DFT results

Q: What does r2SCAN give for Si substituting for Co at the coincidence interface of B20 CoSi(001) with TiN(001) (substituting for Co 1.9 Å from the interface plane, one antisite atom per 0.77 nm², matched at 4:9 surface cells, rotated by 0°, TiN strained by -2.4% and -2.4%) (remark: not checked against measurements; an idealized interface, with no sites tried inside the TiN; r2SCAN probably overstates its magnetism; the host has moments that may be an artifact; the interface was relaxed in a higher electronic state)?
A: The E_seg vs. substitutional solute in bulk CoSi (E_seg < 0: segregation favored) is -1.13 eV.

Q: What does r2SCAN give for Cu substituting for Si at the coincidence interface between O-terminated α-quartz SiO2(0001) and B20 CoSi(001) (substituting on the most compressed Si site, one solute atom per 1.54 nm², matched at 8:7 surface cells, rotated by 0°, SiO2 strained by 2.9% and 1.8%) (remark: not checked against measurements; an idealized interface, with no sites tried inside the SiO2; the partner has distorted; r2SCAN probably overstates its magnetism; the host has moments that may be an artifact; the interface was relaxed in a higher electronic state)?
A: The E_seg vs. substitutional solute in bulk CoSi (E_seg < 0: segregation favored) is 0.30 eV.

Task: estimate the RPBE result for Cl substituting for Co at the coincidence interface of B20 CoSi(001) with Ru(0001) (one solute atom per 0.96 nm², matched at 5:15 surface cells, rotated by 11.6°, Ru strained by 2.5% and -1.4%) (remark: not checked against measurements; an idealized interface, with no sites tried inside the Ru; the interface was relaxed in a higher electronic state).
Answer: segregation energy at the most stable site, relative to a substitutional site in bulk CoSi (negative = favorable segregation) -2.67 eV